DFT results

Crystal	Symmetry	System	Functional	Remark	Result	lab value
zinc-blende GeSn	-	-	DFT-PBE	without LO-TO splitting	top zone-centre optical mode 217 1/cm	-
GeSc₂Se₂Te₂	-	2D form	rev-vdW-DF2	-	ΔEf -0.99 eV/atom	-
InAlAsSb	R3m	+4.5% shear strain between [0001] and [11-20]	DFT-PBEsol	-	mean nearest-neighbour distance 2.605 Å; smallest first-neighbour distance of aluminum 2.562 Å; maximum distance from Al to its first-shell neighbors 2.658 Å	-
zinc-blende aluminium phosphide	-	biaxially strained by -1.6% in the (001) plane	DFT-HSE06	-	calculated minimum direct band gap 4.087 eV	unstrained AlP (cubic, F-43m): smallest direct gap 3.6 eV (4.2 K, at Γ point)